Computed values

1. titanium iridium carbide (Ti<sub>6</sub>IrC<sub>4</sub>) (Cmcm, #63): r²SCAN average Bader volume of Ti 8.9 Å^3, average Bader volume of Ir 25.4 Å^3, average Bader volume of C 13.1 Å^3
2. Y3NbPd12 (P4/mmm): r²SCAN theoretical energy band gap 0.00 eV
3. 12R-Cs<sub>2</sub>NaFeF<sub>6</sub>: HSE06 max abs(m) in Fe atomic spheres 4.14 Bohr magnetons
4. LaRh2PdB (P4/mmm): r²SCAN Im ε<sub>inter</sub> at ħω = 3 eV 15, Im ε<sub>inter</sub> at ħω = 5 eV 11
5. mercury palladium neptunium oxide (Hg<sub>2</sub>PdNpO<sub>6</sub>) (C2/m, #12): HSE06 theoretical minimum direct band gap 2.47 eV
6. C<sub>15</sub>H<sub>13</sub>N<sub>3</sub>O<sub>5</sub> (P-1, #2): r2SCAN+rVV10 average C Bader charge 0.13 e, average H Bader charge 0.21 e, average O Bader charge -0.75 e, average N Bader charge -0.32 e
7. Y<sub>4</sub>NBr<sub>3</sub>Cl<sub>2</sub> (C2/m, #12): r2SCAN+rVV10 real part of the dielectric function at 633 nm 2.1, dielectric loss factor ε″ at 633 nm wavelength 5.7
8. ScZr<sub>2</sub>NiCu<sub>2</sub>In<sub>3</sub> (Amm2, #38): r²SCAN electric field gradient V<sub>zz</sub> at Cu -1.51 ×10²¹ V/m², asymmetry parameter η of the Cu EFG tensor 0.36, Cu quadrupolar coupling constant C<sub>Q</sub> (absolute value) 8.02 MHz, maximum copper nuclear quadrupole resonance (NQR) frequency 4.10 MHz
9. Ba-Rh-Bi compound Ba<sub>3</sub>Rh<sub>2</sub>Bi<sub>4</sub> (C2/m, #12): r2SCAN+rVV10 average Ba Bader charge 1.22 e, average Rh Bader charge -0.66 e, average Bi Bader charge -0.58 e
10. Ni-Ir compound Ni<sub>3</sub>Ir (I4/mmm, #139): r²SCAN magnetic moment at the Ir site 0.76 Bohr magnetons
11. strontium nickel phosphide (SrNiP) (P6<sub>3</sub>/mmc, #194): r²SCAN σ<sub>abs</sub>/V for a small spherical nanoparticle in water at λ = 400–700 nm 34 μm²/μm³, σ<sub>abs</sub>/V for a small spherical nanoparticle in water at λ = 700–1350 nm 5.2 μm²/μm³
12. Hf2TiAlC (P4/mmm): r²SCAN Ti quadrupolar coupling constant C<sub>Q</sub> (absolute value) 82.7 MHz, maximum titanium nuclear quadrupole resonance (NQR) frequency 17.7 MHz, electric field gradient V<sub>zz</sub> at Al -0.56 ×10²¹ V/m², asymmetry parameter η of the Al EFG tensor 0.00, Al quadrupolar coupling constant C<sub>Q</sub> (absolute value) 1.98 MHz, maximum aluminum nuclear quadrupole resonance (NQR) frequency 0.594 MHz
13. thallium indium fluoride (TlInF<sub>2</sub>) (P4mm, #99): r2SCAN+rVV10 formation energy from the elements -1.90 eV atom⁻¹
14. Ni-Ir-Cu compound Ni<sub>2</sub>IrCu (Cmmm, #65): r²SCAN plasma frequency 5.70 eV, v<sub>F</sub>,rms 3.92 ×10⁵ m/s, product of electrical resistivity ρ and carrier mean free path λ 6.81 ×10⁻¹⁶ Ω m², lowest Drude plasma frequency 4.87 eV, largest principal plasma frequency 6.75 eV, ρλ along the most favorable axis 5.20 ×10⁻¹⁶ Ω m²
15. sodium strontium protactinium sulfide (Na<sub>2</sub>SrPaS<sub>4</sub>) (I-4m2, #119): r2SCAN+rVV10 occupation n_6d per Pa atom 2.4, occupation n_5f per Pa atom 1.8, normalized first moment of the occupied Pa 5f projected density of states about the VBM -1.16 eV, occupation n_3p per S atom 4.9, normalized first moment of the occupied S 3p projected density of states about the VBM -3.17 eV
16. manganese platinum telluride (MnPt<sub>3</sub>Te<sub>8</sub>) (R-3m, #166): r2SCAN+rVV10 density of states at the Fermi energy 0.27 per eV per atom